Formula  Theory  Remark  Thermochemical threshold at 0 K [eV]
the gas-phase dissociative electron attachment e⁻ + AsF4 → AsF3 + F⁻  ωB97M-V//ωB97X-D3(BJ)  not checked against measurements  -1.91
H⁺ fragment ion production via e⁻ + GeH2Br2 → GeHBr2 + H⁺ + 2e⁻ in the gas phase  PBE0-D3(BJ)//ωB97X-D3(BJ)  not checked against measurements  16.82